Calculated properties

crystal	space group	system	method	remark	result
Al3GaIn2N6	No. 8	uniaxially strained by -0.8% along [010]	MACE-MPA-0 (machine-learned potential)	-	strain energy Es 0.599 meV per atom; uniaxial stress (+ tensile, − compressive) -1.942 GPa
CoLi2MnP2	No. 115	(001) in-plane biaxial strain of -0.5%	MACE-MPA-0 (machine-learned potential)	-	strain energy Es 0.325 meV per atom; mean in-plane stress σ∥ (positive = tensile) -0.797 GPa
GaVC2	P3m1	+3.6% biaxial strain in the (0001) plane	PET-MAD-S 1.6 (machine-learned potential)	-	strain energy Es 34.17 meV per atom; mean in-plane stress σ∥ (positive = tensile) 12.32 GPa
Si4TiV2W	No. 25	(100) in-plane biaxial strain of -2.25%	MACE-MPA-0 (machine-learned potential)	-	strain energy Es 3.936 meV per atom; mean in-plane stress σ∥ (positive = tensile) -1.195 GPa
ordered Si0.5Ge0.5	No. 51	under +5.4% shear between [010] and [100]	PBEsol	-	strain energy Es 8.091 meV per atom; shear stress 2.149 GPa
ordered Sn0.5Ge0.25Si0.25	No. 115	(001) in-plane biaxial strain of +1%	PBEsol	-	strain energy Es 1.360 meV per atom; mean in-plane stress σ∥ (positive = tensile) 0.875 GPa
ordered Ta0.6Nb0.4Ru	No. 123	(110) in-plane biaxial strain of -1%	PET-MAD-S 1.6 (machine-learned potential)	doubtful: it relaxed to a cell whose proportions differ from the given one's by over 8%	strain energy Es 2.230 meV per atom; mean in-plane stress σ∥ (positive = tensile) -2.392 GPa
w-BN	No. 186	(10-10) in-plane biaxial strain of +1.6%	PBEsol	-	strain energy Es 9.123 meV per atom; mean in-plane stress σ∥ (positive = tensile) 15.55 GPa